Calculated properties

Zn5STe4 in R3m, rhombohedral, applied [11-20]–[0001] shear of +3.38%; r2SCAN; elastic strain energy: 2.184 meV/atom; shear stress σ_s: 0.775 GPa